Computed values

According to DFT (PBEsol), orthorhombic Mg2Zn2SeTe3 [No. 42] (-0.5% [100] uniaxial strain) has a ΔE vs. the undeformed cell of 0.138 meV/atom and an axial stress under uniaxial loading (tensile positive) of -0.256 GPa. At the MACE-MPA-0 (machine-learned potential) level, Y4Bi3Sb [Pm-3m] (+3% shear strain between [110] and [001]) shows a ΔE vs. the undeformed cell of 1.928 meV/atom and a τ_shear of 0.651 GPa. At the PET-OMat-S (machine-learned potential) level, tetragonal strontium silver oxide (Sr2AgO4) [No. 139] (uniaxially strained by +1.5% along [100], zero transverse strain) shows a ΔE vs. the undeformed cell of 1.979 meV/atom and an axial stress under uniaxial loading (tensile positive) of 2.717 GPa. At the PET-OMat-S (machine-learned potential) level, trigonal indium gallium nitride (InGaN2) [No. 156] ((10-10) biaxial strain, ε = -1%) shows a ΔE vs. the undeformed cell of 2.497 meV/atom and a mean in-plane stress σ∥ (positive = tensile) of -2.881 GPa. At the PET-OMat-S (machine-learned potential) level, Cu6Zn [R-3m] (+3% biaxial strain in the (0001) plane, other dimensions held) shows a ΔE vs. the undeformed cell of 18.44 meV/atom and a mean in-plane stress σ∥ (positive = tensile) of 7.479 GPa. At the DFT (PBE) level, MgZnO2 [Pmn21] (+1.6% biaxial strain in the (001) plane) shows a ΔE vs. the undeformed cell of 3.699 meV/atom and a mean in-plane stress σ∥ (positive = tensile) of 3.034 GPa. At the DFT (PBEsol) level, monoclinic Sn2GeSi3N8 [No. 6] ((001) biaxial strain, ε = -3%) shows a ΔE vs. the undeformed cell of 23.10 meV/atom and a mean in-plane stress σ∥ (positive = tensile) of -9.964 GPa. At the SevenNet-0 (machine-learned potential) level, CdGeAs2 [Amm2] (+2% biaxial strain in the (001) plane) shows a ΔE vs. the undeformed cell of 1.668 meV/atom and a mean in-plane stress σ∥ (positive = tensile) of 0.498 GPa. According to MACE-MPA-0 (machine-learned potential), γ-TiAl [P4/mmm] (+2.4% biaxial strain in the (100) plane) has a ΔE vs. the undeformed cell of 14.05 meV/atom and a mean in-plane stress σ∥ (positive = tensile) of 5.608 GPa. At the DFT (PBEsol) level, tetragonal bismuth oxyselenide (Bi2O2Se) [No. 139] ((110) biaxial strain, ε = -0.8%) shows a ΔE vs. the undeformed cell of 1.448 meV/atom and a mean in-plane stress σ∥ (positive = tensile) of -1.434 GPa. According to PET-OMAD-S (machine-learned potential), tetragonal lead tin selenide (Pb4SnSe5) [No. 139] (+1.6% [001] uniaxial strain) has a ΔE vs. the undeformed cell of 2.533 meV/atom and an axial stress under uniaxial loading (tensile positive) of 1.763 GPa. According to PET-OMAD-S (machine-learned potential), monoclinic indium gallium aluminum nitride (In2Ga3Al3N8) [No. 6] (+1% biaxial strain in (100), no Poisson relaxation) has a ΔE vs. the undeformed cell of 2.726 meV/atom and a mean in-plane stress σ∥ (positive = tensile) of 3.664 GPa. According to EAM (force field), monoclinic Fe7Co intermetallic [No. 12] (uniaxially strained by +3% along [001], zero transverse strain) has a ΔE vs. the undeformed cell of 9.795 meV/atom and an axial stress under uniaxial loading (tensile positive) of 8.487 GPa. According to r2SCAN meta-GGA, orthorhombic calcium diiodide (CaI2) [No. 58] (+0.8% [010] uniaxial strain) has a ΔE vs. the undeformed cell of 0.153 meV/atom and an axial stress under uniaxial loading (tensile positive) of 0.147 GPa. According to MACE-MPA-0 (machine-learned potential), K2NiF4-type calcium orthosilicate [No. 139] ((110) biaxial strain, ε = +1%) has a ΔE vs. the undeformed cell of 2.501 meV/atom and a mean in-plane stress σ∥ (positive = tensile) of 3.584 GPa. At the DFT (PBEsol) level, delafossite copper indium oxide [No. 166] ((11-20) biaxial strain, ε = -1.6%) shows a ΔE vs. the undeformed cell of 6.290 meV/atom and a mean in-plane stress σ∥ (positive = tensile) of -4.384 GPa.